DFT results

DFT-r2SCAN predicts that the strontium-carbon pair (Sr_Hf–C_O) in HfZrO4 (Pc) (polar orthorhombic phase, Hf and Zr in alternate (001) planes, charge 0, on the O site with 2 Zr at 2.04 to 2.16 Å and 1 Hf at 2.13 Å) (remark: such values missed their lab check, which had only other elements) has an initial-state Zr 3d core-level shift ΔEB with respect to the perfect crystal for the atom at 2.4 Å from the defect centre of -0.95 eV and an initial-state Zr 3d core-level shift ΔEB with respect to the perfect crystal for the atom at 2.5 Å from the defect centre of -0.45 eV.
DFT-r2SCAN gives the hydrogen-scandium pair (H_i–Sc_Zr) in baddeleyite (ZrO2) (charge 0) (remark: such values missed their lab check, which had only other elements) an initial-state Zr 3d core-level shift ΔEB with respect to the perfect crystal for the atom at 2.9 Å from the defect centre of 0.07 eV, an initial-state ΔEB(Zr 3d), defective minus perfect crystal, for a single atom 3.3 Å from the defect centre (lower signed value of 2 site types there) of -0.05 eV and an initial-state ΔEB(Zr 3d) w.r.t. perfect crystal (one atom at r = 3.3 Å from defect center, higher-valued of 2 site types at this r) of 0.20 eV.